Computed values

CsAgO (I4/mmm, #139), started as I4/mmm by PBE → formation energy -0.8 eV/atom
ReSeTe (P$\bar{6}$m2, #187) by optB88-vdW → formation energy 0.1 eV/atom
Pb$_3$Ge$_2$ (R$\bar{3}$m, #166) by r2SCAN (remark: doubtful: it includes the strain energy of another functional's geometry) → formation energy 0.3 eV/atom
ZnGeN$_2$ (zinc germanium nitride) (Ima2, #46) by LDA (remark: doubtful: it includes the strain energy of another functional's geometry) → formation energy -0.1 eV/atom
ScB$_3$N$_4$ (Amm2, #38) by MACE-MPA-0 (machine-learned potential) (remark: doubtful: it includes the strain energy of another functional's geometry) → formation energy -0.6 eV/atom
Sc2AlN3 (C2/m) by PBEsol → formation energy -1.8 eV/atom
zinc-blende aluminum arsenide by PBEsol → formation energy -0.4 eV/atom [experiment: formation enthalpy -27.8 kcal/mol, or -0.603 eV/atom (298 K)]
ordered Sc$_{0.5}$Al$_{0.5}$N (R$\bar{3}$m, #166), R-3m order with 38% unlike pairs by r2SCAN → formation energy -1.8 eV/atom